DFT results

We ran PBEsol ΔSCF on r²SCAN geometries on the B_Ge-Sn_Ge complex in Ge (at the measured lattice, charge -1, atom: Ge with 3 Ge at 2.44 to 2.45 Å and 1 Sn at 2.61 Å, 2.6 Å from the defect) (remark: such values missed their lab check; one k-point can split like atoms by about 0.3 eV) and found that its Ge 2p binding energy shift with respect to the pristine bulk is -0.32 eV.